Simulation summary

With WC, we obtain for SiSb (space group Fm-3m, no. 225) (remark: doubtful: it includes the strain energy of another functional's geometry) a total-energy difference E − E_P-6m2 of -329.4 meV/atom.

Calculations on TiV4Si3 (space group I4/mcm, no. 140) (+3% isotropic strain within the (001) plane) with DFT-PBE yield an average volume per atom of 14.0 A^3/atom.